Calculated properties

| Compound | Space group | Functional | Magnetisation μ_0M [T] | Spin polarization of the density of states at the Fermi level [%] |
|---|---|---|---|---|
| Mg14MnAl | P-6m2 | r2SCAN | 0.13 | -17 |